HfPtPd2 [P4/mmm]
functional: HSE06
lowest ω_opt(Γ) (< 0 if imaginary): 102.7 1/cm

InAl4N3As2 [R3m]
functional: MACE-MPA-0 (machine-learned potential)
lowest ω_opt(Γ) (< 0 if imaginary): 45.47 1/cm

Al8P4As3Sb [P3m1]
functional: PBEsol
bulk modulus: 76 GPa

Y3AgAl5 [P-62m]
functional: HISS+SOC
calculated band-gap energy: 0.00 eV

AgBrCl [P2/m]
functional: HSE06+D3(BJ)
calculated band-gap energy: 0.00 eV

TaFe3Ni2 [Fmm2]
functional: SevenNet-l3i5 (machine-learned potential)
remark: doubtful: it relaxed to a cell whose proportions differ from the given one's by over 8%
lowest ω_opt(Γ) (< 0 if imaginary): 75.66 1/cm

AlB2-type MgB2 [P6/mmm]
functional: r2SCAN
unit cell dimension a: 3.066 Å
c: 3.519 Å
theoretical density: 2.662 g cm⁻³
average nearest-neighbour interatomic distance: 2.012 Å
minimum distance from Mg to its nearest neighbors: 2.496 Å
d_max from Mg to its first coordination shell: 2.496 Å
expt.: a = 3.086, c = 3.524 Å (hexagonal), density = 2.57 g/cm³

ordered In0.2Ga0.8As [I-4], using the InGa4P5 cell parameters
functional: HSE06
calculated band-gap energy: 1.89 eV
expt.: In0.2Ga0.8As (alloy, F-43m): band gap = 1.13 eV (film, 300 K, direct; epitaxial single crystal on (100) GaAs, n = 1e17-1e18 cm-3, electroreflectance)

ScZr2Si [I-4m2], using the ScZr2Al cell parameters
functional: SCAN
DOS near EF (about ±0.2 eV): 1.086 states/eV per atom
Fermi velocity averaged over the Fermi surface: 2.592 10⁵ m/s

GaAl4PSb4 [R3m], under biaxial strain of +3% in the (0001) plane, other dimensions fixed
functional: r2SCAN
remark: without LO-TO splitting
top zone-centre optical mode: 407 1/cm

Pt2CuIn [Cmmm]
functional: PBEsol
VRH Poisson's ratio: 0.351
vL (polycrystal): 4.253 km s⁻¹
aggregate shear-wave velocity VS: 2.040 km s⁻¹
ΘD (elastic): 275.2 K

Ta2CoAl3 [R-3m], uniaxial [11-20] strain of -0.5%
functional: EAM (force field)
remark: doubtful: it relaxed to a cell whose proportions differ from the given one's by over 8%
lowest ω_opt(Γ) (< 0 if imaginary): -50.11 1/cm